We ran HSE06 hybrid DFT on KAgC2 (space group P4_2/mmc) and found that its strong-absorption onset (α = 10 μm⁻¹) is 4.226 eV, its R(589 nm) is 8.061 %, its n(589 nm) is 1.793, its extinction coefficient κ (λ = 589 nm) is 0.000, its n(193 nm) is 1.385 and its extinction coefficient κ (λ = 193 nm) is 0.590.

When PbBPO5 (space group P3121) (-1.2% biaxial strain in the (10-10) plane) is calculated with HSE06 hybrid DFT, the strong-absorption onset (α = 10 μm⁻¹) is 6.471 eV, the R(589 nm) is 8.474 %, the n(589 nm) is 1.821, the extinction coefficient κ (λ = 589 nm) is 0.000, the n(193 nm) is 2.419 and the extinction coefficient κ (λ = 193 nm) is 0.105.

When ordered Ge1.5Si1.5C (space group Pmm2) is calculated with r2SCAN meta-GGA, the strong-absorption onset (α = 10 μm⁻¹) is 2.415 eV, the R(589 nm) is 34.21 %, the n(589 nm) is 3.787, the extinction coefficient κ (λ = 589 nm) is 0.329, the n(193 nm) is 1.559 and the extinction coefficient κ (λ = 193 nm) is 2.961.

We ran DD-PBE0 on CaGeS2 (space group Fd-3m) and found that its strong-absorption onset (α = 10 μm⁻¹) is 3.103 eV, its R(589 nm) is 27.25 %, its n(589 nm) is 3.184, its extinction coefficient κ (λ = 589 nm) is 0.000, its n(193 nm) is 1.728 and its extinction coefficient κ (λ = 193 nm) is 2.966.